crystal; case; functional; remark; log10 of the reactive sticking coefficient at 300 °C, neglecting site blocking by the layer
breakdown of Ir(CH2CHCH2)3* into Ir(CH2CHCH2)2* and CH2CHCH2* on an Ir(111) surface carrying a preadsorbed O layer of 5.0 atoms per nm²; 1.61 nm² cell; harmonic transition-state theory on optB88-vdW//rev-vdW-DF2; "the same calculation in rev-vdW-DF2 missed its lab check on clean surfaces' barriers; any barrier to entering the layer is left out; DFT didn't follow the whole path; may be too fast, as any rise to the separated fragments isn't counted"; 0.0